First-principles data

Calculations on Os diffusing by the vacancy mechanism in hexagonal vanadium mononitride (VN) [P-6m2] (substituting for V, as a complex with a vacant V site) with r²SCAN yield a Bader charge of Os (at the transition state) of 1.07 e, a magnetic moment of Os (at the transition state) of 0 μB, a relaxation volume (at the transition state) of 5.2 Å³ and a shortest Os-N distance (at the transition state) of 2.02 Å. With r²SCAN, we obtain for Os diffusing interstitially in orthorhombic iridium monosilicide (IrSi) [Pnma] (lattice parameters b < a < c) a Bader charge of Os (in the lowest state) of -1.47 e, a magnetic moment of Os (in the lowest state) of 0 μB, a relaxation volume (in the lowest state) of 21.2 Å³, a shortest Os-Si distance (in the lowest state) of 2.29 Å and a shortest Os-Ir distance (in the lowest state) of 2.55 Å. With r²SCAN, we obtain for Os_N in tetragonal Ti2CN [I41/amd] (chemically ordered alloy) a Bader charge of Os of -1.04 e, a magnetic moment of Os of 0 μB, a relaxation volume of 17.6 Å³, a shortest Os-Ti distance of 2.20 Å, a shortest Os-C distance of 2.32 Å and a shortest Os-N distance of 2.55 Å.